DFT results

Formula	Space group	Method	Maximum site-projected spin moment [μ_B]
hexagonal Ca3 Fe2 Li10	P6₃/mmc, #194	GGA-PBE	2.670